Computed values

GGA-PBEsol gives MoNi7 (#225) a V/N of 11.0 A^3/atom.
HSE06 hybrid DFT predicts that Hf5In3 (#65) has a V/N of 21.9 A^3/atom.